DFT results

| Crystal | Space group | Case | Method | Energy relative to the Cm ordering with 56% unlike pairs [meV per atom] |
|---|---|---|---|---|
| Sn2SiSe3S | Cm | Cm order with 33% unlike pairs | r2SCAN meta-GGA | -0.207 |